Calculated properties

Q: What does MACE-MPA-0 (machine-learned potential) give for GeSc2Te4 (I-4m2) (+2.4% biaxial strain in the (001) plane)?
A: The strain energy Es is 10.91 meV per atom and the half-trace of the in-plane stress tensor (compression negative) is 2.335 GPa.

Task: estimate the PET-OMAD-S (machine-learned potential) result for the hafnium aluminum carbide Hf5Al2C3 (R-3m) (+1.5% biaxial strain in the (0001) plane, other dimensions held).
Answer: strain energy Es 7.620 meV per atom and half-trace of the in-plane stress tensor (compression negative) 5.107 GPa